First-principles data

compound & symmetry & functional & remark & result \\
\hline
HgCd5Se3Te3 & #156 & HSE06 & - & computed min. direct gap 0.686 eV; hole effective mass mh* harmonically averaged over directions 0.232 m0 \\
NiRu2Nb & #123 & r2SCAN & without LO-TO splitting & highest optical phonon frequency at Γ 233 cm⁻¹ \\
AlPd2La & #59 & r2SCAN & - & enthalpy of formation -0.90 eV per atom \\
BeCN2 & #119 & PBEsol & - & computed Eg 3.52 eV \\